Crystal	Space group	Case	Method	Energy of formation [eV per atom]	expt.
TiNbTe4	P21/m	-	r2SCAN+D4	-0.68	-
Ti6IrSnO	Pmn21	-	PBEsol	-0.95	-
A15 Mo3Ge	-	-	r²SCAN	-0.16	formation enthalpy -0.0544 eV/atom
Ru16Si16H	I4/mmm	non-spin-polarized	r²SCAN	-0.56	-
B3 beryllium sulphide	-	-	r²SCAN	-1.22	formation enthalpy -56.1 kcal/mol (sphalerite, powder)
NiZn2	Cmcm	-	r²SCAN	-0.19	-
CsBa2La4Al3Ti2Ta2O22	Cmcm	-	r²SCAN	-3.43	-
Y2Al2Si2As	R-3m	-	r2SCAN+rVV10	-0.83	-
Zn4HfS6	P2/m	-	r2SCAN+rVV10	-1.12	-
Na3Mo3Sb2As	P21/m	-	HSEsol	-0.30	-
TlTa6S4	P21/c	-	r²SCAN	-0.76	-
LaPd2Sn	Pmma	-	r²SCAN	-0.86	-
LiCu2Si	Fm-3m	-	r²SCAN	-0.21	-
Ba16Al8SnSb7S39Cl	Cm	-	HSEsol	-1.59	-
TiMo2In2C2	P63/mmc	-	r²SCAN	-0.36	-
cadmium diarsenide	I4122	-	r2SCAN+rVV10	-0.13	formation enthalpy -17.5 kJ/mol, or -0.0605 eV/atom (tetragonal, 298 K)
CaHfTa2O8	P2	-	PBE0	-3.24	-
KCuRh2Se4	R3m	-	r2SCAN+rVV10	-0.56	-
wurtzite-derived cadmium germanium nitride	-	-	r²SCAN	-0.09	-
Cs2PbHf2O6	P21/c	-	r²SCAN	-2.67	-
Nb4MoO13	Pm	-	r²SCAN	-2.70	-
Sc6Nb2C7H	Fm-3m	-	r²SCAN	-0.72	-
MgAlBO4	P21	-	r²SCAN	-2.99	-
CaCuBi	P63/mmc	-	r2SCAN+rVV10	-0.57	-
Re3Ir	P63/mmc	-	r²SCAN	-0.24	-
NiHg3	Cmmm	-	r²SCAN	0.11	-
V2Mo4N7	P63/mcm	-	r²SCAN	-0.78	-
CdZn3CrON4	P1	-	r2SCAN+rVV10	-0.48	-
LaTiTaO6	P312	-	r²SCAN	-3.46	-
Ba3Al2Te6	R-3c	-	HSE06	-1.31	-
AlNbTe	P4/nmm	-	r²SCAN	-0.36	-
CsZr2BTe2	P-3m1	-	r2SCAN+rVV10	-0.93	-